Ba2NiFe2O6 (space group Cmce) / PBE+U / heat of formation -1.98 eV/atom
rhombohedral CoMnTi2Sb2 (space group R3m) / DFT-PBEsol / heat of formation -0.41 eV/atom
tetragonal Pd12Mn3V (space group P4/mmm) / DFT-PBEsol / heat of formation -0.22 eV/atom
cubic Cs2GeF6 (space group Fm-3m) / DFT-r2SCAN / heat of formation -3.01 eV/atom
monoclinic ordered PdGe0.5Si0.5 (space group P21) / DFT-r2SCAN / heat of formation -0.31 eV/atom
monoclinic Au3AsSeS2 (space group Cm) / rev-vdW-DF2 / heat of formation 0.01 eV/atom
Hf3ZrS2Se6 (space group P3m1) / MACE-MPA-0+D3(BJ) (machine-learned potential) / heat of formation -1.45 eV/atom
orthorhombic HgCa4Te4S (space group Immm) / DFT (LDA) (remark: doubtful: it includes the strain energy of another functional's geometry) / heat of formation -1.49 eV/atom
SnGeSb4Se8, two-dimensional crystal / DFT (LDA) / heat of formation -0.22 eV/atom
tetragonal Pd6AlHf (space group P4/mmm) / DFT-r2SCAN / heat of formation -0.76 eV/atom
W5Ag3 (space group Cmm2) / DFT-PBEsol / heat of formation 0.33 eV/atom
CuAs3O8 (space group C2/m) / MACE-MPA-0 (machine-learned potential) / heat of formation -1.14 eV/atom